We ran RPBE on bcc W Σ5 (310)[001] symmetrical tilt grain boundary with Zn impurity (one solute atom per 0.79 nm²) (remark: the same calculation in r2SCAN missed its lab check) and found that its minimum segregation energy over all sites, relative to a substitutional site in bulk W (negative if bound) is -0.52 eV.